First-principles data

## RbUOBr4 (C2/m)
r2SCAN+rVV10 results
atomic volume: 30.6 Å³ per atom